DFT results

According to r2SCAN+rVV10, a single antimony atom on free-standing graphene with a V2(555-777) defect (where the atom settles on the sheet) (remark: the spin state depends on the k-mesh) has a Hirshfeld moment of Sb of 1.68 μB and a net spin moment of 1.99 μB.